DFT results

r²SCAN+rVV10 predicts that bis(tert-butylimido)bis(dimethylamido)molybdenum adsorbed on a full inhibitor layer of acetic acid (bound by AcOH → C2H3O2* + ½ H2; 7.4 per nm²) on clean W(110) (1.48 nm² cell) has a shortest distance from the molecule's H to an inhibitor's H of 2.27 Å, a height of the precursor's Mo above the undisturbed layer's top heavy atom of 4.7 Å and a net Bader charge of the adsorbed molecule of 0.01 e.
optB88-vdW//rev-vdW-DF2 predicts that the reaction CH3CH* → CH3* + CH* on Si-terminated TiSi(210) (axes b < c < a) (remark: not checked against measurements) has a reaction energy (each species adsorbed separately) of 0.55 eV.
ωB97X-D3(BJ) predicts that gaseous RhOF (name: fluorooxorhodium) has a Rh-O distance of 1.680 Å, a Rh-F distance of 1.913 Å and a F-Rh-O angle of 180 degrees.
scalar-relativistic r²SCAN predicts that the Sn–Re pair (neutral atoms, isolated) (lowest electronic state found, spin-unrestricted) has a net number of unpaired spins (0.4 Å apart) of 3, a net number of unpaired spins (0.5 Å apart) of 3, a net number of unpaired spins (0.6 Å apart) of 1, a net number of unpaired spins (0.7 Å apart) of 1, a net number of unpaired spins (0.8 Å apart) of 1 and a net number of unpaired spins (0.9 Å apart) of 1.
r²SCAN+rVV10 gives Ta(NMe2)5 adsorbed on fluorinated monoclinic HfO2(-111), with 18.3 F per nm² (coverage 0.76 per nm², intact) (remark: the surface is metastable, as it has a lower form; a bond of the surface opens) a net Bader charge on the adsorbate of 0.36 e and a vacuum level shift on adsorption of -3.62 eV.
DFT-PBEsol predicts that Mo-vacancy-assisted migration of Mo-site Mn in Mo (path: the lowest for long-range travel) (remark: a rival form or path lies close; a doubtful electronic state; it may have changed its form; this method missed its lab check) has a migration barrier at a hydrostatic volume change of -1.5% of 1.112 eV, a migration barrier at a hydrostatic volume change of +1.5% of 1.165 eV, a migration barrier at -2% biaxial strain in the (110) plane in the most favourable orientation of 1.000 eV and a migration barrier at +2% biaxial strain in the (110) plane in the most favourable orientation of 1.064 eV.
DFT (r2SCAN) predicts that an O atom (bonded to 1 In, 1 Ga and 2 Zn; 3.86 Å from the defect) at interstitial H (charge -1; as H on metal; nearest metals Zn at 1.6 Å, In at 1.8 Å, Ga at 2.5 Å, Zn at 3.0 Å and In at 3.2 Å) in amorphous InGaZnO4 quenched at 270 K/ps (remark: such values missed their lab check; a learned potential made the glass; usually not the lowest form at this charge) has a quadrupole coupling C_Q of ¹⁷O of -2.16 MHz and a field-gradient asymmetry η of 0.70.
DFT (r2SCAN) predicts that w-BN with a 180° domain wall on (11-20) (the armchair inversion boundary) (remark: not checked against measurements) has a wall energy of 926 mJ/m², a barrier for the whole wall to move one step of 965.2 mJ/m² and a change in polarization across the wall of 425.5 μC/cm².
HSE06-D3(BJ)//r²SCAN+rVV10 predicts that the etch step (*O)3Zr(OH) + HF(g) → (*O)3ZrF + H2O(g) (HF replacing OH; Zr in place of the reacting Si atom) on α-cristobalite SiO2(101) surface with 4.9 single silanols/nm² (1.63 nm² cell) (remark: not checked against measurements) has a reaction energy (from the separated reactants to the separated products) of -0.52 eV, a reaction energy (from the separated reactants to the adsorbed products, before desorption) of -1.20 eV and a desorption energy of the gaseous product of 0.69 eV.
PBE0-D3(BJ)/SMD//B3LYP-D4 predicts that the aqueous cleavage of the Si-C bond of Si(OH)3-C≡CH (a cluster model of a low-k film, as made or after a plasma) by HF2⁻ (3 further explicit waters, etchant at 1 mol/L, associative path) (remark: this method missed its lab check; B3LYP-D4 and ωB97M-V disagree, so the saddle may be misplaced) has a Gibbs energy barrier at 25 °C (largest rise from the reactants or any minimum reached first) of 60.0 kJ/mol and a log10 of the Eyring rate per bond in s⁻¹ (25 °C, 1 mol/L of etchant) of 2.3.
transition-state theory on CCSD(T)//PBE0-D3(BJ) gives the gas-phase reaction MnCp2 + HF → MnCpF + CpH (remark: not checked against measurements; a ground state's spin is unsure; the reactants first form a complex; the barrier from the reactants' complex may be much higher) a log10 of the rate per molecule in s⁻¹ under 100 Pa of the co-reactant (200 °C) of 1.5, a log10 of the rate per molecule in s⁻¹ under 100 Pa of the co-reactant (300 °C) of 1.7 and a log10 of the rate per molecule in s⁻¹ under 100 Pa of the co-reactant (400 °C) of 1.8.
rev-vdW-DF2 predicts that an ordered monolayer of the thiol C18H38S (R-SH → RS* + H*, R = octadecyl, H* on a surface anion) on pristine (-111) facet of monoclinic-phase ZrO2 (4.51 molecules per nm², 2 per cell) (remark: this kind of calculation missed its lab check; such tilts were far too large; protons moved, so the layer isn't quite the equation's product) has a mean tilt of the tails from the surface normal of 41.5 degrees.
RPBE ΔSCF on r²SCAN+rVV10 geometries gives a Si atom (in C4H12N2Si; bonded to 2 N, and to O and Ru of the surface) of reacted SiH2(NMe2)2 (split into C4H12N2Si (on O and Ru) and 2 × H (on Ru)) on Ru(0001)-p(2×2)-O (θ = 1/4, hcp sites) (coverage 0.99 per nm²) (remark: not checked against measurements; other products may be lower) a core-level Si 2p3/2 binding-energy shift (relative to Si bonded to 2 H and 2 N in gaseous SiH2(NMe2)2, after adding the adsorbate-free surface's work function) of -0.79 eV.
transition-state theory on r²SCAN+rVV10 gives the reaction [C4H9O3P]H* + MoCl5 → [C4H9O3P]MoCl4* + HCl at a full inhibitor layer of butylphosphonic acid (bound by BuPO3H2 + OH* → PC4H10O3* + H2O; 5.4 per nm²), less one molecule per cell, on amorphous Al2O3 with 7.2 OH per nm² (1.11 nm² cell, gas at 10 Pa) (remark: not checked against measurements; a chelated product may be lower; from a constrained structure, not a true saddle; one patch of a glass that a learned potential made; the reference layer relaxed to a lower form; the slab has a lower form; the true top may be higher; with estimated vibrations) a log10 of the net rate per site in s⁻¹, ignoring competing reactions (250 °C) of 4.0, a log10 of the net rate per site in s⁻¹, ignoring competing reactions (400 °C) of 3.0 and a log10 of the net rate per site in s⁻¹, ignoring competing reactions (550 °C) of 2.0.
LC-ωPBE-D3(BJ)/SMD//B3LYP-D4 gives the aqueous cleavage of the B-O bond of [BF3-OH]⁻ by HF with H3O⁺ (3 further explicit waters, etchant at 1 mol/L, its parts already together, direct path with no adduct) (remark: this method missed its lab check; the change with temperature is unreliable) a log10 of the Eyring rate per bond in s⁻¹ (80 °C, 1 mol/L of preassociated etchant) of -2.0.
HSE06 on r²SCAN geometries gives substitutional Ge_(1−x)In_x (Fd-3m, x = 3.12%, [In] = 1.4×10²¹ cm⁻³) (periodic array of neutral dopants, at the undoped r2SCAN lattice, no spin-orbit coupling, conduction band edge taken at L) (remark: this method missed its lab check) a rise of the absorption edge (undoped host with as many holes in rigid bands) of 0.883 eV, an optical effective mass (undoped host with as many holes in rigid bands) of 0.318 m_e and a unscreened plasma energy (undoped host with as many holes in rigid bands) of 2.44 eV.
LAK on r²SCAN geometries predicts that beta-Ga2O3 (C2/m) containing 1.6×10²¹ tin atoms per cubic centimeter in place of 4.17% of its gallium atoms (periodic array of neutral dopants, site beside 6 O, at the undoped r2SCAN lattice, site symmetry m, no spin-orbit coupling) (remark: not checked against measurements) has a band velocity relative to the undoped band's (corrected for the array's band folding, at the Fermi surface) of 1, a spectral weight kept by the unfolded band (at the Fermi surface) of 96 %, a share of the band on Sn (at the Fermi surface) of 6.3 % and a share of the band on the replaced atom before doping (at the Fermi surface) of 2.1 %.
optB88-vdW//rev-vdW-DF2 predicts that the reaction Ir(C2H4)(Cp)* → Ir(C2H4)* + (Cp)* on Al/Ir-terminated IrAl(110) (remark: this method puts whole depositions too far uphill) has a reaction energy (each species adsorbed separately) of 0.14 eV.
LAK on r²SCAN geometries predicts that an O atom (bonded to 1 In and 3 Ga at 1.91 to 2.37 Å) in amorphous indium-gallium oxide (1:5 In:Ga) (defect-free, quenched sample 1) (remark: such values missed their lab check; a learned potential made the glass) has a quadrupole coupling C_Q of ¹⁷O of -1.53 MHz.
optB88-vdW//r²SCAN+rVV10 gives an inhibitor layer of aniline (bound by aniline → C6H6N* + H*, opening a bond of the surface) on (OH + H)/Si(100)-(2×1) (1 OH and 1 H per dimer, all OH on the same side of the row) (1.18 nm² cell) (remark: r2SCAN+rVV10 missed its lab check on layers' densities and losses; this layer may not form) a saturation coverage (until sites run out or further molecules gain over 0.5 eV less than the first) of 2.5 molecules per nm².
LAK ΔSCF on r²SCAN geometries predicts that an O atom (neighbours Zn at 1.92 Å (which has 4 O), In at 2.13 Å (5 O), Ga at 2.16 Å (4 O), In at 2.21 Å (6 O); 2.45 Å from the defect) at an O vacancy (charge 0; the missing O was bonded to 2 Ga and 1 Zn; nearest metals Ga at 1.6 Å, Ga at 1.6 Å, Zn at 2.4 Å, Zn at 3.2 Å and Zn at 3.6 Å) in amorphous oxide with a metal composition of In:Ga:Zn = 1:1:2 (remark: not checked against measurements; a learned potential made the glass) has a core-level O 1s binding-energy shift (relative to its element's mean in the defect-free film) of 0.25 eV.
optB86b-vdW on r²SCAN geometries gives Co diffusion by exchange with a vacancy in MoP (#187) (on P's site, paired with a vacancy of P) a magnetic moment of Co (at the transition state) of 0.87 μB.
r²SCAN+rVV10 gives the reaction Si-H + HCl → Si-Cl + H2 of one molecule with one Si-H bond in hydrogenated amorphous silicon carbide (a-SiC:H, 42 at.% H, Si40C44H60 cell) (at one 1.49 Å bond picked for a low transition state and for a low product, with the attacked Si bonded to 1 H and 3 C, and the leaving H to 1 Si, at the transition state) (remark: the glass is a bond-switching model) an imaginary wavenumber with the rest of the glass held still of 538 cm-1, a distance from the attacked Si to the leaving H of 1.78 Å, a distance from the attacked Si to the molecule's Cl of 2.88 Å, a distance from the molecule's Cl to the transferred H of 1.76 Å and a distance from the leaving H to the transferred H of 0.86 Å.
r²SCAN+rVV10 predicts that a bilayer of α-In2Se3 (fourfold side down) on α-In2Se3 (fourfold side up) midway between AcBbA BcCaB and AcBbA CaAbC stacking (at -4% biaxial strain, sites lettered from the bottom, anions in capitals) (remark: not checked against measurements; a layer's own planes slip at some shifts, so it may keep its form only by symmetry) has an energy relative to AcBbA BcCaB stacking of 15.35 meV per unit cell and an interlayer spacing between the facing atomic planes of 3.311 Å.